Simulation summary

tetragonal FeIrTi2 (P4/mmm, no. 123), neutral vacancy on the Fe sublattice, periodic cell with 32 atoms by DFT-r2SCAN -> density of states within about 0.4 eV of the Fermi level 0.581 states/eV per atom, spin polarisation near the Fermi level 22.93 %, net spin moment of the cell 3.143 μB, largest spin moment on one atom 1.814 μB
trigonal Pd2Te3 (10-10) surface (P-3m1, no. 164), 7.1 Å thick by DFT-r2SCAN -> density of states within about 0.2 eV of the Fermi level 0.348 states/eV per atom
monoclinic LaNb2O6 (C2/m, no. 12) by PBEsol+DMFT -> largest lasting moment of a d shell in the paramagnet 0.004 μB, largest instantaneous moment of a d shell 1.409 μB, mass enhancement of the quasiparticles 1.108
orthorhombic As2GaIn (Amm2, no. 38), Se incorporated on the As sublattice (next to 1 As and 5 In), site fraction 1/24 by DFT-HSE06 (remark: doubtful: the cells may differ in a second way, such as a distortion that only some of them made, so their differences needn't come from the stated change) -> density of states within about 0.4 eV of the Fermi level 0.252 states/eV per atom